We ran r2SCAN+rVV10 on Li2LaCeSe4 [P2/m] and found that its magnetisation is 0.058 T. We ran r2SCAN+rVV10 on C10H9N3O2 [P-1] and found that its formation energy is 0.00 eV/atom. We ran r2SCAN+rVV10 on C12H16AuS8 [P1, #1] and found that its permittivity at 633 nm (ε1) is 4.5 and its permittivity at 633 nm (ε2) is 0.18. We ran r2SCAN+rVV10 on FeNb4S8 [C2/m, #12] and found that its mean Bader basin volume (Fe) is 10.1 Å³, its mean Bader basin volume (Nb) is 12.9 Å³ and its mean Bader basin volume (S) is 21.4 Å³. When Hf3Zr13 [Amm2, #38] is calculated with DFT-r2SCAN, the states at the Fermi level is 0.73 per eV per atom. We ran r2SCAN+U on LaZnFeSnO6 [Pc, #7] and found that its largest spin moment within a sphere is 3.89 μB and its best other order less best altermagnet is -1.7 meV per magnetic atom. When CsBi4F13 [I-4, #82] is calculated with DFT-r2SCAN, the electrons per atom (filled shells, F 2p) is 5.6 and the band centre from the valence band top (filled shells, F 2p) is -2.13 eV. We ran DFT-r2SCAN on FeCo2Al8 [Immm, #71] and found that its plasma frequency is 2.79 eV, its rms Fermi velocity is 4.69 ×10⁵ m/s, its resistivity times mean free path is 31.5 ×10⁻¹⁶ Ω m², its lowest plasma frequency is 2.13 eV, its highest plasma frequency is 3.75 eV and its resistivity times mean free path along best axis is 18.4 ×10⁻¹⁶ Ω m². When Li4CePu3S8 [R-3m, #166] is calculated with r2SCAN shifted to the HSE06 gap, the theoretical onset above band gap is 0.00 eV, the onset of direct absorption at 10 per μm is 2.97 eV, the direct absorption at 589 nm is 0.00 per μm and the efficiency of an ideal solar cell 0.5 μm thick by direct absorption is 13.7 %. We ran DFT-r2SCAN on CsThReN4 [P21/m] and found that its distance to the next valence band is 0.05 eV. When CaYIO6 [P-31c, #163] is calculated with DFT-r2SCAN, the formation energy is -2.06 eV/atom. We ran DFT-r2SCAN on Lu2Ni3Si5 [Ibam, #72] and found that its mean Bader charge (Lu) is 1.66 e, its mean Bader charge (Ni) is -0.91 e and its mean Bader charge (Si) is -0.12 e. We ran DFT-r2SCAN on V12IrAl3 [Pmmm] and found that its states at the Fermi level is 1.17 per eV per atom. When KLiAg2Cl6 [P1, #1] is calculated with r2SCAN+rVV10, the quadrupole coupling size (Li) is 0.070 MHz and the highest NQR line (Li) is 0.036 MHz. We ran DFT-r2SCAN on Sc3P [Cmcm] and found that its largest spin moment within a sphere is 0.28 μB. We ran r2SCAN+rVV10 shifted to the HSE06 gap on LaAgTeS [R-3m, #166] and found that its refractive index at long wavelengths is 2.78, its electronic permittivity is 7.72, its refractive index at 589 nm is 3.10, its birefringence at long wavelengths is 0.004, its birefringence at 589 nm is 0.008 and its onset of direct absorption at 1 per μm is 2.62 eV.